Simulation summary

Calculations on an atomically thin sheet of Mo$_{2}$WSe$_{3}$Te$_{3}$ with r2SCAN (remark: doubtful: the cell and its end members may not have kept one structure) yield a ΔE$_{mix}$ vs. isostructural 2D WSeTe and 2D MoSeTe of -2.064 meV/atom. With PBE, we obtain for an atomically thin sheet of MoW$_{2}$Se$_{3}$Te$_{3}$ (remark: doubtful: it includes the strain energy of another functional's geometry) a ΔE$_{mix}$ vs. isostructural 2D WSeTe and 2D MoSeTe of -1.766 meV/atom.